Simulation summary

Formula & Symmetry & Method & Remark & Result \\
\hline
Fr2MnBr5 & I4mm & r²SCAN+U+rVV10 & - & electron DOS effective mass 3.2 mₑ; effective density of states for electrons at T = 300 K 1.5e+20 cm^-3; CB1–CB2 separation within the CBM spin channel 4.07 eV; energy of the opposite-spin conduction band minimum above the CBM 2.78 eV; effective mass of a hole (m*h) 1.7 mₑ; density-of-states mass md* for holes 1.1 mₑ \\
tetragonal Ba2HfNbN4 (barium hafnium niobium nitride) & P4mm, no. 99 & r2SCAN meta-GGA & - & CIE 1976 lightness 45; a* (CIELAB colour) -2; b* (CIELAB color) -12; C* 12 \\
orthorhombic samarium metaphosphate & C2221, no. 20 & HSE06 hybrid DFT & 4f levels left out & calculated band gap Eg 7.53 eV \\
Mn2O3 & Pbca & r²SCAN+U & - & average Bader charge of Mn 1.83 e; average Bader charge of O -1.22 e \\
tetragonal Eu2CuO4 (europium copper oxide) & I4/mmm, no. 139 & r²SCAN shifted to the HSE06 gap & - & calculated absorption onset energy minus bandgap 0.56 eV; threshold energy for direct absorption of 10 per micrometer 3.35 eV; optical absorption coefficient for vertical transitions at a wavelength of 589 nm 0.00 per μm; ideal PCE at 0.5 μm absorber thickness (direct transitions only) 3.2 % \\
orthorhombic AlNbCl8 (aluminum niobium chloride) & Cmcm, no. 63 & r²SCAN+rVV10 & - & density 2.52 g/cm³ \\
hexagonal pentanickel tetraphosphide & P63mc, no. 186 & r2SCAN meta-GGA & - & volume-normalized absorption cross section of a small nanosphere in water (400–700 nm) 15 μm²/μm³; volume-normalized absorption cross section of a small nanosphere in water (700–1350 nm) 4.4 μm²/μm³ \\
monoclinic K4As2O5 & Cm, no. 8 & r²SCAN + spin-orbit coupling & - & valence-band spin splitting Δv 0.00 meV; conduction-electron spin splitting 0.00 meV \\
monoclinic Li3AgZr2S6 (lithium silver zirconium sulfide) & C2/m, no. 12 & r2SCAN meta-GGA & - & average volume per atom 18.6 Å³/atom \\
Ag2AuIn & F-43m & r2SCAN meta-GGA & - & DOS at the Fermi level 0.26 per eV per atom \\
tetragonal CoPdP (cobalt palladium phosphide) & P4/nmm, no. 129 & r2SCAN meta-GGA & - & ρλ along the worst axis 32.6 ×10⁻¹⁶ Ω m² \\
monoclinic In2ThSnTe4 (indium thorium tin telluride) & P2/m, no. 10 & r²SCAN+rVV10 & - & hole effective mass along [010] 0.15 mₑ; mh* at 13° from [101] 0.23 mₑ; mh* at 16° from [10−1] 0.67 mₑ \\
rock-salt barium oxide & - & r²SCAN+rVV10 shifted to the HSE06 gap & - & threshold energy for direct absorption of 10 per micrometer 5.11 eV; optical absorption coefficient for vertical transitions at a wavelength of 589 nm 0.00 per μm; ideal PCE at 0.5 μm absorber thickness (direct transitions only) 1.0 % \\
orthorhombic Au-Ga-Bi compound Au3GaBi2 & Imm2, no. 44 & r2SCAN meta-GGA & metallic, and in good metals electrons carry most of the heat & K/G 5.43; longitudinal sound velocity vL 2.76 km s⁻¹; shear-wave speed cs 1.06 km s⁻¹; average acoustic velocity 1.21 km s⁻¹; θ_Debye 127 K; minimum lattice thermal conductivity κ_min 0.34 W/m-K \\
orthorhombic Ta-Nb-Ru compound Ta14NbRu & Cmmm, no. 65 & r2SCAN meta-GGA & - & ρλ along the worst axis 12.4 ×10⁻¹⁶ Ω m² \\
orthorhombic Y3NiB7 (yttrium nickel boride) & Cmcm, no. 63 & r2SCAN meta-GGA & - & Y 4d electron count per atom (filled states) 2.1; EF-referenced center of mass of the occupied Y 4d partial DOS -3.18 eV; Ni 3d electron count per atom (filled states) 8.6; EF-referenced center of mass of the occupied Ni 3d partial DOS -2.94 eV; B 2p electron count per atom (filled states) 2.5; EF-referenced center of mass of the occupied B 2p partial DOS -4.04 eV \\
LaPtP & P-6m2 & r2SCAN meta-GGA & - & calculated Eg (with SOC) 0.00 eV \\
monoclinic Tl4CrSe4 (thallium chromium selenide) & C2/m, no. 12 & r²SCAN+rVV10 & - & magnetization 0.13 T; spin polarization at EF 32 % \\
monoclinic FrFe2Cl6 (francium iron chloride) & C2, no. 5 & HSE06 hybrid DFT & - & calculated lowest direct bandgap 1.82 eV; calculated Eg (with SOC) 1.72 eV \\
monoclinic SrCa2PbBr8 (strontium calcium lead bromide) & P2/m, no. 10 & r²SCAN+rVV10 & - & unsigned quadrupole coupling constant (QCC) of Ca 0.715 MHz; highest NQR transition frequency for Ca 0.142 MHz; electric field gradient Vzz at Pb 4.01 ×10²¹ V/m²; asymmetry parameter η of the Pb EFG tensor 0.57 \\
Sr2Pd2Cu & Immm & r2SCAN meta-GGA & - & Im ε_inter at ħω = 0.5 eV 24; Im ε_inter at ħω = 0.75 eV 28; Im ε_inter at ħω = 1 eV 24; Im ε_inter at ħω = 1.25 eV 14; Im ε_inter at ħω = 1.5 eV 13; Im ε_inter at ħω = 2 eV 10 \\
monoclinic Y3Si2O6Cl5 & C2/m, no. 12 & r²SCAN shifted to the HSE06 gap & - & principal refractive index at 589 nm (6° from a) 1.73; refractive index approximately perpendicular to (001) at a wavelength of 589 nm 1.74; refractive index along the b axis at 589 nm 1.78 \\
tetragonal zirconium hydrogen phosphate & I41cd, no. 110 & r2SCAN meta-GGA & - & shortest H–O distance 0.97 Å; shortest P–O distance 1.51 Å; shortest Zr–O distance 2.07 Å \\
monoclinic Rb2Ac2HfSe6 (rubidium actinium hafnium selenide) & C2/m, no. 12 & r²SCAN+rVV10 & - & Bader volume averaged over Rb sites 30.0 Å³; Bader volume averaged over Ac sites 26.0 Å³; Bader volume averaged over Hf sites 13.7 Å³; Bader volume averaged over Se sites 40.7 Å³ \\